Computed values

At the r²SCAN level, LaOsSi3 (space group I4mm, #107) shows an interband ε_2 averaged over 800–2500 nm of 24.
At the r²SCAN level, Cu5AgAu4 (space group Pmmm, #47) shows an interband ε_2 averaged over 800–2500 nm of 9.1.
At the r²SCAN level, Y3Pd7Ge2 (space group I4/mmm, #139) shows an interband ε_2 averaged over 800–2500 nm of 25.
According to r²SCAN, MgPd3Au (space group C2/c, #15) has an interband ε_2 averaged over 800–2500 nm of 33.
According to r²SCAN, MoZn3 (space group P63/mmc) has an interband ε_2 averaged over 800–2500 nm of 25.
According to r²SCAN, RhPdSi2 (space group Pmc21) has an interband ε_2 averaged over 800–2500 nm of 13.
At the r²SCAN level, La2Ir4GaGe3 (space group P-4m2) shows an interband ε_2 averaged over 800–2500 nm of 31.
At the r²SCAN level, Sc5Sn2Si2 (space group Cmce, #64) shows an interband ε_2 averaged over 800–2500 nm of 32.
At the r²SCAN level, Fe2Co (space group Cmmm, #65) shows an interband ε_2 averaged over 800–2500 nm of 25.
According to r²SCAN, TiVSnC (space group P-3m1, #164) has an interband ε_2 averaged over 800–2500 nm of 34.
At the r²SCAN level, LaRh2SnAs (space group P4/nmm, #129) shows an interband ε_2 averaged over 800–2500 nm of 30.
According to r²SCAN, ordered CoRh2Ga0.5Al0.5 (space group P4/mmm, #123) has an interband ε_2 averaged over 800–2500 nm of 26.